HSE06 on r2SCAN geometries predicts that an O atom (bonded to 3 Ga; 3.84 Å from the defect) at interstitial H (charge +1; as a hydroxyl; nearest metals Ga at 2.4 Å, Ga at 2.4 Å, Ga at 2.6 Å, Ga at 2.7 Å and Ga at 3.4 Å) in amorphous Ga<sub>2</sub>O<sub>3</sub> (remark: such values missed their lab check; a learned potential made the glass) has a NQCC C_Q for ¹⁷O of 6.20 MHz. HSE06 on r2SCAN geometries gives an O atom (bonded to 2 Ga and 1 Zn; 3.45 Å from the defect) at interstitial H (charge -1; as a hydroxyl; nearest metals Ga at 2.5 Å, Zn at 2.5 Å, Zn at 2.5 Å, Zn at 2.6 Å and Ga at 2.7 Å) in amorphous Ga-Zn-O with Ga:Zn = 2:1 (remark: such values missed their lab check; a learned potential made the glass; metals trap two of the electrons; includes a lasting rearrangement of the glass) a NQCC C_Q for ¹⁷O of 5.50 MHz. LAK on r2SCAN geometries gives an O atom (bonded to 2 Ga and 1 Zn at 1.83 to 1.97 Å) (the lower in coupling of 2 such) in amorphous Ga-Zn-O with Ga:Zn = 5:1 (undefected host, quenched structure no. 7) (remark: such values missed their lab check; a learned potential made the glass) a NQCC C_Q for ¹⁷O of 5.07 MHz. LAK on r2SCAN geometries predicts that an O atom (bonded to 4 In; 3.37 Å from the defect) at an O vacancy holding two H (charge +2; as one H on metal and a hydroxyl; the missing O was bonded to 2 In and 2 Ga; nearest metals Ga at 1.9 Å, In at 2.2 Å, In at 2.3 Å, Ga at 3.3 Å and Ga at 3.5 Å) in amorphous In-Ga-O with In:Ga = 2:1 (remark: such values missed their lab check; a learned potential made the glass; the sign means little, as η is near 1) has a NQCC C_Q for ¹⁷O of 1.52 MHz.